DFT results

Compound; Symmetry; Theory; Calculated electronic band gap [eV]
In4AlSb5; R3m; HSE06; 0.6
Pd3Sn; Pmmn; HSE06; 0.0
Lu2In2Se5S; Cm; HSE06+D3(BJ); 1.4
Cs2SbO3F; I4mm; HSE06; 2.2